First-principles data

formula & symmetry & system & theory & surface energy σ [J m⁻²] \\
\hline
(30-32)-oriented Er$_3$NiRhSi$_4$ surface & P-6, No. 174 & non-spin-polarized & r2SCAN+rVV10 & 1.7 \\